{"formula": "isolated system of one neutral silicon atom and one neutral gold atom", "case": "energetically most favorable electronic state identified", "xc": "scalar-relativistic r²SCAN", "energy of the HOMO with the atoms 0.6 Å apart [eV]": -7.00, "energy of the HOMO with the atoms 0.7 Å apart [eV]": -6.48, "energy of the HOMO with the atoms 0.8 Å apart [eV]": -5.84, "energy of the HOMO with the atoms 0.9 Å apart [eV]": -5.68, "energy of the HOMO with the atoms 1 Å apart [eV]": -5.64, "energy of the HOMO with the atoms 1.1 Å apart [eV]": -5.22}
{"formula": "isolated system of one neutral krypton atom and one neutral strontium atom", "case": "energetically most favorable electronic state identified", "xc": "scalar-relativistic r²SCAN", "energy of the HOMO with the atoms 3.5 Å apart [eV]": -3.35, "energy of the HOMO with the atoms 3.75 Å apart [eV]": -3.41, "energy of the HOMO with the atoms 4 Å apart [eV]": -3.46}